DFT results

| Compound | Space group | Case | Method | Volume [Å³ per atom] |
|---|---|---|---|---|
| Ni9Fe2Mn | P-3m1, no. 164 | under biaxial strain of +1.5% in the (0001) plane | PET-OMat-S (machine-learned potential) | 11.4 |